Relaxed structures from a DFT study of interstitial As at the 90° Shockley partial in Si (Fd-3m)

They can include metastable forms and reference structures, such as a clean host or a free molecule. Learned potentials proposed many of the starting structures, and made any amorphous part.

The defect in the dipole's cell (AsSi576, net moment 1 μB), relaxed in r2SCAN:
577
Lattice="18.8433 -18.9121 -0.0004 21.0148 18.9121 -0.0003 0 0 15.3992" pbc="T T T"
Si 23.088 -12.99 0.046
Si 18.675 -12.205 0.044
Si 25.261 -12.155 0.035
Si 11.929 -9.843 0.032
Si 14.17 -9.045 0.001
Si 9.704 -5.788 0.047
Si 32.95 6.671 0.046
Si 28.488 9.864 0.028
Si 15.178 12.148 0.039
Si 21.755 12.207 0.04
Si 17.352 12.979 0.04
Si 23.968 12.998 0.048
Si 21.017 -16.152 0.111
Si 16.574 -15.356 0.1
Si 16.46 -12.993 0.054
Si 7.471 -6.652 0.052
Si 9.694 -3.373 0.069
As 31.837 -2.767 0.085
Si 5.066 -2.748 0.112
Si 35.383 2.742 0.11
Si 8.648 2.893 0.129
Si 4.348 3.569 0.106
Si 17.26 15.326 0.097
Si 23.87 15.357 0.098
Si 19.427 16.157 0.11
Si 37.949 -0.398 0.209
Si 2.485 0.402 0.205
Si 4.74 -0.394 0.268
Si 35.689 0.382 0.286
Si 9.089 0.615 0.534
Si 31.191 -0.105 0.72
Si 30.663 2.136 1.316
Si 11.359 0.623 1.421
Si 29.001 -0.622 1.465
Si 15.741 -0.401 1.684
Si 22.413 -0.386 1.742
Si 18.002 0.389 1.744
Si 24.674 0.406 1.683
Si 26.364 -5.937 1.836
Si 26.428 -3.604 1.789
Si 13.147 -3.476 1.821
Si 19.902 -3.542 1.819
Si 28.639 -2.91 1.786
Si 15.448 -2.745 1.814
Si 22.137 -2.736 1.808
Si 18.279 2.738 1.806
Si 24.963 2.754 1.795
Si 11.774 2.905 1.781
Si 20.512 3.545 1.815
Si 27.261 3.492 1.766
Si 13.988 3.59 1.796
Si 14.052 5.928 1.837
Si 15.306 -9.826 1.931
Si 21.947 -9.849 1.916
Si 28.521 -9.801 1.86
Si 17.536 -9.048 1.918
Si 24.142 -9.044 1.903
Si 30.736 -6.796 1.858
Si 17.564 -6.687 1.872
Si 24.16 -6.703 1.859
Si 13.084 -5.856 1.878
Si 19.796 -5.899 1.862
Si 20.627 5.903 1.857
Si 27.326 5.867 1.862
Si 16.258 6.693 1.859
Si 22.859 6.698 1.865
Si 9.686 6.795 1.855
Si 16.283 9.036 1.905
Si 22.896 9.061 1.911
Si 11.904 9.801 1.859
Si 18.479 9.844 1.913
Si 25.127 9.848 1.923
Si 17.709 -16.146 2.043
Si 19.903 -15.352 2.028
Si 13.11 -12.98 1.989
Si 19.789 -12.997 1.976
Si 15.338 -12.192 1.974
Si 21.986 -12.202 1.965
Si 10.813 -9.026 1.96
Si 10.826 -6.622 1.96
Si 32.913 -5.991 1.96
Si 6.316 -5.885 1.982
Si 32.872 -3.661 2.04
Si 6.243 -3.514 2.024
Si 35.027 -2.822 2.046
Si 8.465 -2.651 2.03
Si 5.442 2.767 2.041
Si 7.569 3.659 2.041
Si 7.508 5.99 1.966
Si 29.584 6.635 1.963
Si 29.604 9.039 1.959
Si 18.446 12.197 1.965
Si 25.105 12.218 1.967
Si 20.641 12.997 1.972
Si 20.537 15.353 2.028
Si 22.732 16.15 2.032
Si 1.415 -0.402 2.124
Si 39.022 0.404 2.13
Si 34.4 3.588 2.078
Si 34.7 -0.5 2.25
Si 5.807 0.42 2.216
Si 8.085 -0.314 2.394
Si 32.48 0.219 2.63
Si 32.433 2.551 2.655
Si 12.372 -0.309 3.416
Si 28.017 0.313 3.429
Si 25.735 -0.398 3.595
Si 14.665 0.4 3.584
Si 29.636 -3.764 3.737
Si 16.553 -3.541 3.745
Si 23.206 -3.533 3.734
Si 18.814 -2.754 3.741
Si 25.429 -2.745 3.709
Si 12.024 -2.65 3.739
Si 19.081 -0.404 3.675
Si 21.335 0.405 3.674
Si 14.993 2.743 3.712
Si 28.456 2.65 3.654
Si 21.604 2.756 3.733
Si 17.214 3.532 3.734
Si 23.864 3.545 3.73
Si 10.771 3.754 3.73
Si 18.646 -9.838 3.849
Si 25.225 -9.83 3.834
Si 27.421 -9.057 3.788
Si 20.859 -9.047 3.836
Si 14.2 -6.666 3.808
Si 20.888 -6.69 3.792
Si 27.42 -6.739 3.768
Si 29.639 -6.066 3.772
Si 16.455 -5.903 3.793
Si 23.101 -5.889 3.78
Si 17.322 5.888 3.779
Si 23.968 5.908 3.783
Si 10.778 6.059 3.768
Si 12.997 6.735 3.765
Si 19.536 6.693 3.787
Si 26.222 6.676 3.796
Si 13.001 9.055 3.787
Si 19.571 9.051 3.833
Si 26.252 9.057 3.842
Si 15.197 9.83 3.83
Si 21.784 9.847 3.842
Si 16.472 -12.984 3.91
Si 23.084 -12.995 3.896
Si 18.683 -12.196 3.896
Si 25.256 -12.162 3.885
Si 11.936 -9.843 3.885
Si 14.175 -9.046 3.852
Si 7.472 -6.653 3.902
Si 9.704 -5.789 3.897
Si 9.694 -3.373 3.919
Si 30.741 5.806 3.897
Si 32.966 6.672 3.913
Si 28.49 9.862 3.881
Si 15.17 12.166 3.885
Si 21.754 12.207 3.891
Si 17.35 12.977 3.904
Si 23.968 12.997 3.898
Si 23.87 15.357 3.948
Si 21.015 -16.154 3.964
Si 16.642 -15.34 3.997
Si 31.767 -2.928 3.994
Si 5.066 -2.748 3.962
Si 35.473 2.767 4.023
Si 8.646 2.894 3.978
Si 4.346 3.566 3.956
Si 17.255 15.321 3.978
Si 19.424 16.154 3.964
Si 4.74 -0.393 4.117
Si 37.971 -0.4 4.073
Si 2.484 0.401 4.056
Si 35.725 0.394 4.141
Si 30.776 3.403 4.07
Si 9.088 0.616 4.383
Si 31.323 -0.68 4.497
Si 29.036 -0.629 5.28
Si 11.357 0.624 5.27
Si 15.741 -0.401 5.533
Si 24.664 0.405 5.538
Si 26.424 -3.596 5.648
Si 28.636 -2.911 5.637
Si 22.407 -0.388 5.596
Si 18.003 0.388 5.593
Si 24.981 2.749 5.641
Si 11.771 2.906 5.628
Si 27.295 3.472 5.612
Si 13.984 3.591 5.642
Si 28.52 -9.802 5.711
Si 30.739 -6.794 5.709
Si 17.561 -6.693 5.723
Si 24.163 -6.698 5.711
Si 13.085 -5.857 5.728
Si 19.794 -5.903 5.712
Si 26.368 -5.932 5.689
Si 13.148 -3.477 5.671
Si 19.903 -3.544 5.669
Si 15.449 -2.746 5.664
Si 22.139 -2.738 5.656
Si 18.28 2.736 5.653
Si 20.515 3.544 5.66
Si 14.05 5.929 5.685
Si 20.628 5.903 5.705
Si 27.341 5.853 5.709
Si 16.254 6.699 5.705
Si 22.86 6.697 5.712
Si 9.686 6.794 5.706
Si 11.904 9.802 5.711
Si 13.102 -13.023 5.844
Si 19.795 -12.992 5.829
Si 15.326 -12.211 5.827
Si 21.99 -12.198 5.817
Si 15.298 -9.84 5.782
Si 21.95 -9.845 5.767
Si 17.529 -9.056 5.769
Si 10.814 -9.026 5.81
Si 24.145 -9.041 5.755
Si 10.827 -6.622 5.81
Si 32.923 -6 5.824
Si 6.315 -5.883 5.83
Si 7.508 5.989 5.817
Si 29.597 6.627 5.803
Si 16.279 9.043 5.751
Si 29.609 9.034 5.804
Si 22.896 9.061 5.76
Si 18.477 9.842 5.765
Si 25.127 9.848 5.771
Si 18.445 12.192 5.821
Si 25.105 12.219 5.816
Si 20.639 12.998 5.823
Si 17.748 -16.144 5.921
Si 19.93 -15.346 5.896
Si 32.864 -3.674 5.905
Si 6.242 -3.512 5.873
Si 34.987 -2.767 5.897
Si 8.464 -2.65 5.88
Si 5.442 2.767 5.893
Si 34.201 3.515 5.896
Si 7.569 3.658 5.891
Si 20.536 15.353 5.88
Si 22.732 16.149 5.883
Si 1.424 -0.404 5.98
Si 39.037 0.405 5.989
Si 31.971 2.651 5.988
Si 34.631 -0.416 6.083
Si 5.807 0.421 6.066
Si 8.086 -0.313 6.244
Si 32.346 0.304 6.312
Si 12.37 -0.309 7.264
Si 28.043 0.31 7.274
Si 25.748 -0.399 7.434
Si 14.663 0.4 7.432
Si 19.076 -0.405 7.525
Si 21.329 0.404 7.524
Si 27.424 -9.052 7.638
Si 20.885 -6.693 7.643
Si 27.427 -6.733 7.618
Si 29.646 -6.055 7.621
Si 16.453 -5.906 7.643
Si 23.1 -5.889 7.631
Si 29.649 -3.75 7.587
Si 16.552 -3.543 7.595
Si 23.201 -3.533 7.588
Si 18.814 -2.756 7.591
Si 25.423 -2.743 7.565
Si 12.023 -2.65 7.587
Si 14.987 2.743 7.557
Si 28.391 2.656 7.559
Si 21.603 2.755 7.578
Si 17.206 3.532 7.574
Si 23.867 3.544 7.569
Si 10.773 3.754 7.581
Si 17.32 5.887 7.622
Si 23.968 5.908 7.629
Si 10.779 6.058 7.619
Si 12.997 6.734 7.616
Si 19.533 6.693 7.633
Si 26.224 6.674 7.637
Si 13.002 9.053 7.638
Si 23.088 -12.993 7.748
Si 18.676 -12.203 7.747
Si 25.259 -12.159 7.736
Si 11.93 -9.853 7.733
Si 18.641 -9.844 7.699
Si 25.228 -9.826 7.684
Si 14.169 -9.052 7.702
Si 20.855 -9.051 7.687
Si 7.472 -6.652 7.747
Si 14.198 -6.671 7.658
Si 9.704 -5.788 7.745
Si 30.716 5.791 7.747
Si 19.57 9.05 7.681
Si 26.253 9.056 7.688
Si 15.2 9.823 7.685
Si 21.781 9.85 7.687
Si 28.49 9.862 7.723
Si 15.173 12.155 7.742
Si 21.753 12.21 7.739
Si 17.343 12.995 7.748
Si 23.966 13.001 7.745
Si 21.03 -16.152 7.825
Si 16.57 -15.351 7.816
Si 16.462 -12.992 7.759
Si 9.694 -3.373 7.767
Si 31.776 -2.894 7.842
Si 5.064 -2.744 7.81
Si 35.372 2.756 7.835
Si 8.648 2.894 7.828
Si 30.719 3.372 7.826
Si 4.357 3.568 7.814
Si 32.949 6.658 7.756
Si 17.241 15.348 7.813
Si 23.869 15.359 7.799
Si 19.418 16.158 7.813
Si 37.951 -0.396 7.914
Si 2.49 0.402 7.91
Si 4.744 -0.391 7.97
Si 35.693 0.397 7.987
Si 9.089 0.616 8.233
Si 31.339 -0.618 8.29
Si 29.056 -0.618 9.133
Si 11.359 0.624 9.12
Si 15.737 -0.401 9.382
Si 22.408 -0.39 9.441
Si 17.997 0.389 9.441
Si 24.669 0.402 9.381
Si 26.371 -5.927 9.538
Si 26.432 -3.589 9.499
Si 13.147 -3.477 9.52
Si 19.901 -3.545 9.521
Si 28.645 -2.901 9.485
Si 15.447 -2.746 9.512
Si 22.138 -2.739 9.51
Si 18.265 2.739 9.494
Si 24.954 2.75 9.493
Si 11.774 2.905 9.479
Si 20.492 3.546 9.493
Si 27.256 3.484 9.483
Si 13.988 3.589 9.494
Si 14.052 5.927 9.535
Si 20.622 5.903 9.55
Si 15.294 -9.842 9.632
Si 21.949 -9.846 9.617
Si 28.522 -9.801 9.56
Si 17.527 -9.058 9.618
Si 24.144 -9.04 9.604
Si 30.74 -6.793 9.556
Si 17.56 -6.695 9.573
Si 24.166 -6.696 9.561
Si 13.084 -5.856 9.577
Si 19.793 -5.904 9.563
Si 27.33 5.866 9.56
Si 29.587 6.64 9.647
Si 16.259 6.688 9.554
Si 22.853 6.703 9.553
Si 9.688 6.795 9.556
Si 16.286 9.028 9.597
Si 29.603 9.044 9.649
Si 22.892 9.065 9.604
Si 11.905 9.803 9.56
Si 18.478 9.846 9.611
Si 25.121 9.855 9.611
Si 17.702 -16.145 9.749
Si 19.899 -15.351 9.733
Si 13.09 -13.021 9.689
Si 19.791 -12.996 9.678
Si 15.318 -12.214 9.675
Si 21.987 -12.2 9.666
Si 10.811 -9.025 9.656
Si 10.826 -6.62 9.658
Si 32.919 -5.99 9.669
Si 6.312 -5.874 9.672
Si 6.242 -3.506 9.718
Si 34.985 -2.761 9.749
Si 8.466 -2.649 9.729
Si 5.451 2.767 9.746
Si 34.178 3.517 9.742
Si 7.576 3.659 9.744
Si 7.51 5.99 9.667
Si 18.444 12.201 9.663
Si 25.103 12.224 9.661
Si 20.639 13 9.671
Si 20.53 15.356 9.73
Si 22.728 16.151 9.733
Si 32.858 -3.657 9.758
Si 1.413 -0.401 9.826
Si 39.02 0.407 9.832
Si 31.953 2.65 9.751
Si 34.621 -0.413 9.938
Si 5.811 0.42 9.918
Si 8.089 -0.313 10.095
Si 32.337 0.315 10.15
Si 12.372 -0.308 11.115
Si 28.037 0.316 11.12
Si 25.745 -0.398 11.283
Si 14.665 0.4 11.283
Si 29.652 -3.748 11.436
Si 16.548 -3.543 11.443
Si 23.207 -3.533 11.44
Si 18.809 -2.756 11.439
Si 25.431 -2.742 11.419
Si 12.024 -2.648 11.437
Si 19.073 -0.406 11.372
Si 21.325 0.402 11.368
Si 14.993 2.743 11.411
Si 28.365 2.665 11.404
Si 21.559 2.756 11.411
Si 17.214 3.532 11.431
Si 23.798 3.555 11.39
Si 10.776 3.753 11.432
Si 18.64 -9.844 11.548
Si 25.228 -9.826 11.533
Si 20.855 -9.051 11.536
Si 27.425 -9.052 11.487
Si 14.197 -6.669 11.507
Si 20.886 -6.693 11.492
Si 27.428 -6.731 11.467
Si 29.647 -6.054 11.468
Si 16.451 -5.906 11.492
Si 23.101 -5.889 11.481
Si 17.322 5.887 11.476
Si 23.951 5.916 11.472
Si 10.78 6.057 11.469
Si 12.998 6.732 11.466
Si 19.535 6.692 11.483
Si 26.203 6.696 11.477
Si 19.572 9.049 11.528
Si 13.003 9.052 11.486
Si 26.242 9.073 11.53
Si 15.205 9.81 11.525
Si 21.784 9.848 11.539
Si 16.458 -12.993 11.606
Si 23.087 -12.993 11.596
Si 18.673 -12.205 11.595
Si 25.259 -12.16 11.585
Si 11.927 -9.847 11.582
Si 14.168 -9.05 11.551
Si 7.466 -6.633 11.589
Si 9.704 -5.785 11.594
Si 9.695 -3.371 11.617
Si 30.707 3.395 11.591
Si 30.706 5.813 11.585
Si 32.943 6.667 11.602
Si 28.476 9.892 11.555
Si 15.183 12.139 11.57
Si 21.754 12.208 11.588
Si 17.346 12.993 11.595
Si 23.968 12.999 11.595
Si 23.871 15.358 11.646
Si 21.018 -16.153 11.661
Si 16.555 -15.353 11.663
Si 31.776 -2.888 11.703
Si 5.066 -2.748 11.66
Si 35.354 2.756 11.687
Si 8.652 2.894 11.68
Si 4.349 3.567 11.656
Si 17.236 15.346 11.663
Si 19.413 16.159 11.665
Si 4.741 -0.393 11.818
Si 37.945 -0.395 11.763
Si 2.485 0.402 11.755
Si 35.686 0.398 11.841
Si 9.091 0.615 12.085
Si 31.335 -0.608 12.151
Si 29.051 -0.608 12.983
Si 11.36 0.623 12.971
Si 15.74 -0.4 13.233
Si 24.655 0.399 13.224
Si 27.106 3.512 13.241
Si 28.661 -2.894 13.338
Si 22.399 -0.394 13.288
Si 18.002 0.389 13.293
Si 24.861 2.754 13.299
Si 11.777 2.905 13.331
Si 13.99 3.589 13.345
Si 28.519 -9.805 13.409
Si 30.737 -6.803 13.401
Si 17.559 -6.694 13.422
Si 24.168 -6.695 13.411
Si 13.084 -5.854 13.426
Si 19.791 -5.904 13.411
Si 26.374 -5.925 13.387
Si 26.442 -3.588 13.356
Si 13.148 -3.475 13.37
Si 19.896 -3.546 13.368
Si 15.448 -2.745 13.363
Si 22.13 -2.741 13.356
Si 18.276 2.738 13.354
Si 20.508 3.546 13.36
Si 14.053 5.927 13.386
Si 20.624 5.904 13.404
Si 27.303 5.885 13.392
Si 16.259 6.693 13.408
Si 22.855 6.7 13.41
Si 9.686 6.792 13.406
Si 11.902 9.795 13.41
Si 13.094 -13.009 13.532
Si 19.791 -12.995 13.525
Si 15.322 -12.208 13.524
Si 21.988 -12.199 13.514
Si 15.295 -9.838 13.481
Si 21.951 -9.845 13.466
Si 17.527 -9.056 13.467
Si 10.808 -9.019 13.504
Si 24.146 -9.038 13.453
Si 10.826 -6.617 13.508
Si 32.93 -6.046 13.504
Si 6.315 -5.883 13.53
Si 31.936 2.685 13.518
Si 7.508 5.988 13.516
Si 29.554 6.705 13.456
Si 16.284 9.036 13.451
Si 22.894 9.062 13.458
Si 29.585 9.086 13.475
Si 18.48 9.841 13.459
Si 25.124 9.851 13.469
Si 18.448 12.193 13.508
Si 25.104 12.221 13.514
Si 20.641 12.998 13.521
Si 17.712 -16.145 13.586
Si 19.905 -15.35 13.576
Si 32.88 -3.732 13.571
Si 6.243 -3.513 13.573
Si 34.978 -2.767 13.604
Si 8.465 -2.651 13.579
Si 5.443 2.766 13.591
Si 34.165 3.535 13.591
Si 7.57 3.657 13.591
Si 20.538 15.354 13.574
Si 22.733 16.15 13.58
Si 1.415 -0.402 13.674
Si 39.022 0.406 13.678
Si 34.604 -0.413 13.786
Si 5.807 0.419 13.766
Si 8.086 -0.314 13.944
Si 32.33 0.361 14.003
Si 12.373 -0.309 14.966
Si 28.028 0.33 14.967
Si 30.404 3.624 15.047
Si 25.743 -0.395 15.127
Si 14.666 0.4 15.134
Si 28.203 2.72 15.116
Si 19.078 -0.404 15.225
Si 21.332 0.404 15.223
Si 27.432 -9.042 15.336
Si 20.885 -6.693 15.341
Si 27.439 -6.717 15.315
Si 29.667 -6.039 15.316
Si 16.453 -5.903 15.342
Si 23.099 -5.889 15.329
Si 29.688 -3.728 15.29
Si 16.551 -3.541 15.294
Si 23.199 -3.533 15.285
Si 18.812 -2.754 15.29
Si 25.42 -2.74 15.262
Si 12.024 -2.65 15.288
Si 14.994 2.743 15.262
Si 21.592 2.756 15.283
Si 17.215 3.532 15.284
Si 23.847 3.548 15.277
Si 10.774 3.752 15.281
Si 17.322 5.888 15.328
Si 23.96 5.91 15.33
Si 10.779 6.057 15.319
Si 12.998 6.731 15.316
Si 19.536 6.692 15.336
Si 26.213 6.682 15.34
Si 13.003 9.051 15.337
Si 18.641 -9.844 15.397
Si 25.233 -9.82 15.383
Si 20.855 -9.051 15.385
Si 14.198 -6.666 15.356
Si 30.671 5.933 15.388
Si 19.572 9.05 15.381
Si 26.249 9.062 15.389
Si 15.202 9.817 15.385
Si 21.785 9.847 15.391
